Crystal & System & Functional & Remark & E_des of the etch product [eV] \\
\hline
LaCl3(10-10) & reaction La(THF)2* + 3 Cl* → La vacancy + LaCl3(THF)2(g) at a top La atom (originally bonded to 8 Cl), 1.96 nm² cell & RPBE//r2SCAN+rVV10 & not checked against measurements; a state may be metastable & 0.70 \\